Calculated properties

r2SCAN run on monoclinic Cu3S2Cl2 (P2/m) finished: mean Bader basin volume (Cu) = 12.8 Å³, mean Bader basin volume (S) = 19.9 Å³, mean Bader basin volume (Cl) = 24.4 Å³